{"formula": "SrAu₂P", "sg": "I-4m2", "xc": "DFT (PBEsol)", "average volume per atom [Å^3/atom]": 22.4}
{"formula": "MnFeNi₅Ga", "sg": "Amm2", "xc": "DFT (PBEsol)", "average volume per atom [Å^3/atom]": 11.0}
{"formula": "SrAsH", "sg": "P21/m", "case": "(110) surface, 15.8 Å film", "xc": "BEEF-vdW", "IP [eV]": 3.87}
{"formula": "LaYPd₂In₄(010) slab", "sg": "Amm2", "case": "slab thickness = 11.4 Å", "xc": "r2SCAN+D3(BJ)-ATM", "remark": "doubtful: it includes the strain energy of another functional's geometry", "specific surface energy [J/m^2]": 1.26}